Within r2SCAN meta-GGA, Al2AsSb (R3m, No. 160) (remark: doubtful: it includes the strain energy of another functional's geometry) is found to have a formation energy from the elements of -0.40 eV atom⁻¹.

Within DFT (PBE), the (10-10) TiVC2 surface (R-3m, No. 166) (5.2 Å film) is found to have a specific surface energy of 3.65 J/m2.

W2NbCrN4 (P3m1) was studied in r²SCAN+rVV10, where its electronic density of states near the Fermi level (within about 0.4 eV) equals 0.472 states/eV per atom.

CuPt-ordered GaAlAs2 was studied in r2SCAN meta-GGA (remark: doubtful: it includes the strain energy of another functional's geometry), where its formation energy from the elements equals -0.54 eV atom⁻¹.

Within DFT (PBE), the neutral V_Pd defect in LiPd2Sn (Fm-3m, No. 225) (32-atom cell, from the pure elements) is found to have a formation energy E_f of 0.89 eV.

Within LAK, a neutral N interstitial in TiTaAl6 (P4/mmm) (32-atom cell, from the pure elements) (remark: doubtful: it includes the strain energy of another functional's geometry) is found to have a formation energy E_f of 0.06 eV.

The neutral V_Ca defect (6-fold site) in Ca3BN3 (P4/mmm, No. 123) (28-atom cell, from the pure elements) was studied in DFT (PBEsol) (remark: doubtful: it includes the strain energy of another functional's geometry), where its formation energy E_f equals 5.37 eV.

TaNbCN (R3m, No. 160) was studied in DFT (PBE), where its electronic density of states near the Fermi level (within about 0.4 eV) equals 0.302 states/eV per atom.

Within DFT-LDA, the neutral Cl_i defect in β-ZrNCl (24-atom cell) (remark: doubtful) is found to have a net spin magnetic moment per cell of 0.500 Bohr magnetons and a maximum site-projected spin moment of 0.226 Bohr magnetons.

the (001) MnP-type PtGe surface (Pnma, No. 62) (9.1 Å film) was studied in DFT (PBEsol), where its average nearest-neighbor distance equals 2.485 Å, its film thickness t from the outermost nuclear positions equals 8.251 Å and its shortest interatomic distance equals 2.452 Å.

The S_I defect (site 1 of 2) in Sc8P3I3 (P-1, No. 2) (1 in 6) was studied in DFT (PBE), where its electronic density of states near the Fermi level (within about 0.4 eV) equals 0.724 states/eV per atom.

the (11-20) SrLa surface (P-6m2, No. 187) (9.6 Å film) was studied in DFT (PBEsol), where its specific surface energy equals 0.60 J/m2.